Relaxed structures from a DFT study of WCp2H2 adsorbed on hydroxylated α-Al2O3(0001), with 15.3 bridging OH per nm²

They can include metastable forms and reference structures, such as a clean host or a free molecule. Learned potentials proposed many of the starting structures, and made any amorphous part.

A slab (Al49C10H33O84W), relaxed in r2SCAN+rVV10 with the first 35 atoms held:
177
Lattice="12.5758 0 0 -6.2879 10.891 0 0 0 28" pbc="T T F"
Al 0.001 0 5
Al 8.085 1.556 5
Al 3.594 3.112 5
Al -0.897 4.668 5
Al 7.187 6.224 5
Al 2.696 7.78 5
Al -1.796 9.335 5
O 11.002 0.59 5.137
O 1.299 1.069 5.137
O 3.871 1.453 5.137
O 6.511 2.146 5.137
O 9.383 2.625 5.137
O -0.621 3.009 5.137
O 2.019 3.702 5.137
O 4.892 4.181 5.137
O 7.464 4.565 5.137
O -2.472 5.258 5.137
O 0.401 5.737 5.137
O 2.972 6.121 5.137
O 5.612 6.814 5.137
O -4.091 7.293 5.137
O -1.519 7.677 5.137
O 1.121 8.369 5.137
O 3.994 8.848 5.137
O 6.565 9.233 5.137
O -3.37 9.925 5.137
O -0.498 10.404 5.137
O 2.074 10.789 5.137
Al 5.391 1.038 6.002
Al 0.899 2.594 6.002
Al 8.984 4.149 6.002
Al 4.492 5.705 6.002
Al 0.001 7.261 6.002
Al -4.49 8.817 6.002
Al 3.594 10.373 6.002
Al 2.696 0.519 6.281
Al 10.78 2.075 6.28
Al 6.288 3.631 6.28
Al 1.798 5.187 6.282
Al -2.694 6.743 6.281
Al 5.39 8.298 6.281
Al 0.899 9.854 6.281
O 4.275 0.066 7.282
O 6.789 0.559 7.279
O 9.597 0.934 7.278
O -0.215 1.622 7.28
O 2.297 2.115 7.279
O 5.106 2.489 7.28
O 7.869 3.178 7.28
O 10.383 3.671 7.278
O 0.615 4.045 7.28
O 3.377 4.732 7.282
O 5.891 5.226 7.277
O 8.7 5.6 7.279
O -1.114 6.289 7.281
O 1.399 6.783 7.279
O 4.208 7.155 7.279
O 6.97 7.844 7.279
O -3.092 8.339 7.279
O -0.283 8.712 7.28
O 2.477 9.402 7.28
O 4.991 9.895 7.277
O -4.773 10.268 7.278
Al 8.087 1.555 8.147
Al 3.594 3.11 8.153
Al -0.895 4.666 8.15
Al 7.186 6.222 8.15
Al 2.697 7.779 8.153
Al -1.795 9.333 8.152
Al -6.286 10.889 8.151
Al 5.385 1.038 8.612
Al 0.896 2.592 8.613
Al 8.982 4.151 8.61
Al 4.488 5.707 8.612
Al 0 7.262 8.611
Al -4.495 8.818 8.612
Al 3.592 10.373 8.611
O 8.363 0.122 9.466
O 11.181 0.485 9.465
O 1.111 0.963 9.467
O 3.868 1.676 9.467
O 6.694 2.035 9.466
O 9.197 2.523 9.465
O -0.622 3.233 9.466
O 2.203 3.589 9.471
O 4.705 4.077 9.468
O 7.463 4.788 9.463
O -2.287 5.146 9.468
O 0.215 5.632 9.467
O 2.97 6.342 9.466
O 5.795 6.696 9.469
O 8.303 7.187 9.463
O -1.518 7.9 9.466
O 1.304 8.257 9.471
O 3.802 8.74 9.459
O 6.558 9.455 9.453
O -3.186 9.81 9.473
O -0.683 10.3 9.467
Al 2.694 0.517 10.394
Al 10.78 2.073 10.388
Al 6.287 3.632 10.381
Al 1.799 5.185 10.389
Al -2.692 6.742 10.382
Al 5.385 8.296 10.395
Al 0.902 9.853 10.387
Al 12.55 0.009 10.72
Al 8.06 1.577 10.714
Al 3.571 3.131 10.726
Al -0.918 4.688 10.72
Al 7.168 6.246 10.719
Al 2.677 7.797 10.725
Al -1.817 9.358 10.725
O 6.936 0.446 11.608
O 9.593 1.119 11.591
O -0.418 1.539 11.629
O 2.443 1.999 11.612
H 0.342 2.147 11.642
O 5.115 2.659 11.569
O 7.665 3.1 11.626
O -2.041 3.557 11.615
H 8.42 3.713 11.637
O 0.621 4.212 11.571
O 3.17 4.653 11.632
O 6.06 5.108 11.63
O 8.711 5.768 11.566
O -1.314 6.209 11.629
O 1.548 6.668 11.614
H -0.554 6.816 11.645
O 4.211 7.326 11.582
O 6.766 7.766 11.606
O -2.922 8.216 11.635
H 7.492 8.411 11.629
O -0.272 8.882 11.572
O 2.282 9.328 11.628
O 5.12 9.782 11.57
H 3.051 9.926 11.619
O -4.768 10.426 11.555
O -2.217 10.878 11.632
H 4.822 0.604 11.651
H 3.915 5.277 11.665
H 7.337 0.168 12.434
H 2.823 1.701 12.441
H -1.632 3.283 12.439
H 6.516 4.768 12.404
H 1.956 6.389 12.438
H -2.453 7.89 12.408
H 9.683 1.488 12.471
H 5.274 2.932 12.473
H 0.788 4.487 12.472
H 8.881 6.023 12.473
H 4.373 7.652 12.475
H -0.113 9.158 12.475
H 5.403 9.549 12.468
H -4.644 10.615 12.486
H 11.486 0.947 13.742
H 6.116 6.522 13.939
H -4.399 8.171 13.86
H 6.509 9.864 13.908
H 3.102 10.202 13.918
H 4.758 8.494 14.017
C 11.144 0.46 14.648
C 7.584 7.966 14.739
C 3.748 10.479 14.738
C 6.484 7.085 14.784
W 5.673 9.234 15.232
C 11.8 0.495 15.915
C -4.862 8.604 16.007
C 5.896 7.148 16.083
C 3.686 9.947 16.06
H 0.073 1.108 16.17
H -4.09 9.301 16.289
H 5.072 6.549 16.435
H 2.923 9.288 16.441
C 4.775 10.525 16.8
C 6.672 8.084 16.851
H 4.974 10.376 17.848
H 6.528 8.32 17.892

A slab (Al49C10H33O84W), relaxed in r2SCAN+rVV10 with the first 35 atoms held:
177
Lattice="12.5758 0 0 -6.2879 10.891 0 0 0 28" pbc="T T F"
Al 0.001 0 5
Al 8.085 1.556 5
Al 3.594 3.112 5
Al -0.897 4.668 5
Al 7.187 6.224 5
Al 2.696 7.78 5
Al -1.796 9.335 5
O 11.002 0.59 5.137
O 1.299 1.069 5.137
O 3.871 1.453 5.137
O 6.511 2.146 5.137
O 9.383 2.625 5.137
O -0.621 3.009 5.137
O 2.019 3.702 5.137
O 4.892 4.181 5.137
O 7.464 4.565 5.137
O -2.472 5.258 5.137
O 0.401 5.737 5.137
O 2.972 6.121 5.137
O 5.612 6.814 5.137
O -4.091 7.293 5.137
O -1.519 7.677 5.137
O 1.121 8.369 5.137
O 3.994 8.848 5.137
O 6.565 9.233 5.137
O -3.37 9.925 5.137
O -0.498 10.404 5.137
O 2.074 10.789 5.137
Al 5.391 1.038 6.002
Al 0.899 2.594 6.002
Al 8.984 4.149 6.002
Al 4.492 5.705 6.002
Al 0.001 7.261 6.002
Al -4.49 8.817 6.002
Al 3.594 10.373 6.002
Al 2.696 0.519 6.281
Al 10.78 2.075 6.281
Al 6.288 3.631 6.281
Al 1.798 5.187 6.282
Al -2.694 6.743 6.281
Al 5.391 8.299 6.281
Al 0.899 9.854 6.28
O 4.275 0.066 7.281
O 6.789 0.56 7.277
O 9.597 0.934 7.278
O -0.216 1.622 7.281
O 2.297 2.116 7.279
O 5.106 2.49 7.28
O 7.868 3.178 7.28
O 10.382 3.671 7.278
O 0.615 4.045 7.279
O 3.377 4.734 7.283
O 5.89 5.227 7.278
O 8.7 5.6 7.279
O -1.114 6.289 7.281
O 1.4 6.783 7.28
O 4.208 7.157 7.279
O 6.97 7.844 7.28
O -3.091 8.339 7.278
O -0.283 8.712 7.279
O 2.478 9.402 7.28
O 4.991 9.896 7.277
O -4.774 10.268 7.277
Al 8.085 1.556 8.148
Al 7.187 6.223 8.149
Al 2.698 7.78 8.15
Al 3.594 3.111 8.154
Al -0.896 4.666 8.151
Al -1.795 9.334 8.152
Al -6.286 10.889 8.151
Al 5.385 1.04 8.612
Al 0.897 2.593 8.614
Al 8.981 4.151 8.611
Al 4.489 5.706 8.612
Al -0.001 7.262 8.611
Al -4.494 8.819 8.611
Al 3.592 10.376 8.61
O 8.36 0.122 9.463
O 11.182 0.482 9.469
O 1.112 0.963 9.466
O 3.868 1.678 9.466
O 6.693 2.036 9.466
O 9.197 2.522 9.466
O -0.622 3.233 9.466
O 2.203 3.591 9.471
O 4.705 4.077 9.469
O 7.461 4.789 9.462
O -2.286 5.146 9.467
O 0.216 5.633 9.467
O 2.974 6.346 9.47
O 5.791 6.7 9.472
O 8.303 7.187 9.462
O -1.518 7.9 9.465
O 1.304 8.258 9.469
O 3.806 8.745 9.463
O 6.559 9.456 9.452
O -3.185 9.811 9.469
O -0.684 10.301 9.465
Al 2.696 0.518 10.397
Al 10.78 2.074 10.388
Al 6.287 3.632 10.387
Al 1.799 5.186 10.389
Al -2.691 6.742 10.384
Al 5.391 8.3 10.393
Al 0.897 9.855 10.385
Al 12.556 0.013 10.721
Al 8.059 1.579 10.715
Al 3.57 3.131 10.729
Al -0.918 4.688 10.721
Al 7.169 6.244 10.717
Al 2.674 7.801 10.717
Al -1.818 9.358 10.723
O -4.762 10.43 11.55
O 6.937 0.446 11.608
O 9.595 1.109 11.579
O -0.419 1.542 11.627
O 2.44 2.002 11.608
H 0.342 2.149 11.646
O 5.114 2.659 11.569
O 7.662 3.1 11.626
O -2.044 3.557 11.612
H 8.415 3.716 11.643
O 0.622 4.215 11.571
O 3.171 4.655 11.634
O 6.047 5.116 11.619
O 8.711 5.765 11.562
O -1.316 6.209 11.63
O 1.551 6.671 11.614
H -0.558 6.818 11.649
O 4.205 7.347 11.603
O 6.772 7.769 11.599
O -2.928 8.218 11.627
H 7.503 8.41 11.616
O -0.274 8.883 11.572
O 2.282 9.332 11.622
O 5.147 9.779 11.603
H 3.03 9.955 11.601
O -2.216 10.879 11.628
H 4.823 0.605 11.651
H 3.925 5.268 11.666
H 7.335 0.171 12.438
H 2.796 1.707 12.45
H -1.648 3.28 12.442
H 6.459 4.815 12.433
H 1.966 6.381 12.43
H -2.478 7.905 12.416
H 9.697 1.421 12.479
H 5.282 2.908 12.477
H 0.787 4.481 12.474
H 8.885 5.995 12.474
H 4.323 7.762 12.461
H -0.121 9.167 12.473
H 5.509 9.543 12.471
H -4.634 10.58 12.488
H 11.455 0.838 13.652
H 5.641 6.836 13.729
H 3.414 9.691 13.735
H -4.502 7.897 13.808
H 6.677 9.865 13.945
C 11.103 0.344 14.55
C 6.11 7.233 14.615
C 3.947 10.101 14.58
C 7.449 7.729 14.671
W 5.943 9.363 15.386
C 11.502 0.644 15.871
H -5.345 10.321 15.921
C 5.615 7.236 15.965
C 7.772 8.03 16.012
C 3.819 9.711 15.957
H -0.391 1.428 16.155
H 4.652 6.872 16.282
H 3.19 8.919 16.33
H -3.874 8.454 16.353
C 6.642 7.75 16.829
C 4.623 10.592 16.76
H 4.706 10.593 17.834
H 6.597 7.846 17.902
